Hf3ZrO (Cm)
functional: r2SCAN+rVV10
net magnetization: 0.00 μB per atom

Hf15CdSi16 (Cm)
functional: r2SCAN
net magnetization: 0.00 μB per atom

La2Ir2O7 (Fd-3m)
functional: r2SCAN
remark: the magnetic order is undecided
net magnetization: 0.00 μB per atom

Ba11Sr4LaO16 (I4/mmm)
functional: r2SCAN0
net magnetization: 0.00 μB per atom